DFT results

DFT-r2SCAN run on trigonal AlCr₇VTa₃ (P3m1), neutral Cr-site vacancy (v_Cr) (site 1 of 3), 36-atom cell finished: N(E) within ~0.4 eV of EF = 0.783 states/eV per atom
TM run on tetragonal ordered Hf₀.₅Zr₁.₅Pd (P4mm), Pt incorporated on the Pd sublattice (PtPd) (next to 8 Zr), 1 in 8 finished: N(E) within ~0.4 eV of EF = 0.705 states/eV per atom
DFT-HSE06 run on trigonal NbTi₅CN₅ (P3m1), neutral C self-interstitial (Cᵢ), 48-atom cell finished: N(E) within ~0.4 eV of EF = 0.298 states/eV per atom
r2SCAN+rVV10 run on rhombohedral trinickel carbide (R3̄c), S incorporated on the C sublattice (SC), 1 in 8 finished: N(E) within ~0.4 eV of EF = 0.572 states/eV per atom
DFT-r2SCAN run on orthorhombic BiIn₂Se₄ (Imma), Pb incorporated on the In sublattice (PbIn) (6-fold site), 1 in 8 finished: N(E) within ~0.4 eV of EF = 0.192 states/eV per atom
DFT-PBEsol run on Pt3Ni4Ge4 (P3m1) finished: N(E) within ~0.4 eV of EF = 0.492 states/eV per atom
DFT-r2SCAN run on triclinic ordered Si₃.₅Ge₁.₅C₂ (P1), N incorporated on the C sublattice (NC) (site 1 of 4), 1 in 8 finished: N(E) within ~0.4 eV of EF = 0.150 states/eV per atom
DFT-r2SCAN run on monoclinic Ga₅Rh₆Sc (C2/m), Ge incorporated on the Ga sublattice (GeGa) (site 3 of 3), 1 in 15 finished: N(E) within ~0.4 eV of EF = 0.407 states/eV per atom
DFT-r2SCAN run on orthorhombic Al₁₀CuAgMo₄ (Pmmm) finished: N(E) within ~0.4 eV of EF = 0.156 states/eV per atom
DFT-PBEsol run on Cu3Zn (I4/mmm), Cd substituting for Zn, 1 in 9 finished: N(E) within ~0.4 eV of EF = 0.286 states/eV per atom
HSE12 run on Zr2Sn (P4/nmm), Ga substituting for Sn, 1 in 8 finished: N(E) within ~0.4 eV of EF = 0.600 states/eV per atom
DFT-PBEsol run on orthorhombic Pd₇MgTe₂ (Fmmm), I incorporated on the Te sublattice (ITe), 1 in 6 finished: N(E) within ~0.4 eV of EF = 0.467 states/eV per atom
DFT-r2SCAN run on Sc2CS (R-3m) finished: N(E) within ~0.4 eV of EF = 0.046 states/eV per atom
r2SCAN+rVV10 run on trigonal Ag₂Pt₃ (P3̄m1), Zn incorporated on the Pt sublattice (ZnPt) (next to 3 Ag and 9 Pt), 1 in 21 finished: N(E) within ~0.4 eV of EF = 0.672 states/eV per atom
DFT-HSE06 run on tetragonal Al₃Mn (I4/mmm), Ga incorporated on the Al sublattice (GaAl) (site 1 of 2), 1 in 27 finished: N(E) within ~0.4 eV of EF = 0.345 states/eV per atom, electron spin polarization in an energy window around EF = 1.91 %, net spin magnetisation per cell = 25.97 μB, largest atomic spin magnetic moment = 3.504 μB
WC run on hexagonal CuYMg (P6̄2m) finished: N(E) within ~0.4 eV of EF = 0.857 states/eV per atom
DFT-HSE06 run on trigonal Ga₃ZnY₃Ge₂ (P31m), neutral O in an interstitial position (Oᵢ), 27-atom cell finished: N(E) within ~0.4 eV of EF = 0.282 states/eV per atom
DFT (LDA) run on cubic Mn₄WNb (F4̄3m) finished: N(E) within ~0.4 eV of EF = 1.422 states/eV per atom, largest atomic spin magnetic moment = 0.000 μB
MS-PBEl run on CaLa4Te5 (I4/mmm), neutral La-on-Te antisite (next to 4 Ca and 2 La), 50-atom cell finished: N(E) within ~0.4 eV of EF = 0.624 states/eV per atom
rVV10 run on tetragonal BiY₂O₂ (I4/mmm) finished: N(E) within ~0.4 eV of EF = 0.128 states/eV per atom
r2SCAN+rVV10 run on monoclinic Ti₈C₃N₂ (C2/m), neutral C-on-N antisite (CN), 26-atom cell finished: N(E) within ~0.4 eV of EF = 0.448 states/eV per atom
TASK run on monoclinic BiMnCaSrO₆ (Cm) finished: N(E) within ~0.4 eV of EF = 0.133 states/eV per atom, electron spin polarization in an energy window around EF = -11.25 %, largest atomic spin magnetic moment = 3.334 μB
DFT-HSE06 run on HfMoGa6 (P4/mmm), neutral Ga-on-Mo antisite, 32-atom cell finished: N(E) within ~0.4 eV of EF = 0.236 states/eV per atom
GAM run on BaGaSnSb3 (P21/m) finished: N(E) within ~0.4 eV of EF = 0.286 states/eV per atom